free-standing (101) slab of polar orthorhombic (Pca21) ZrO2 with 8 cation layers, polar axis: c, cell area: 37 Å², adsorbed H2O: 1 per face, H⁺ moved from positive to negative face: 1
functional: PBEsol on r2SCAN+rVV10 geometries
remark: not checked against measurements; the bare film is only metastable
H2O adsorption energy per cell relative to the bare film (negative = favorable): -4.526 eV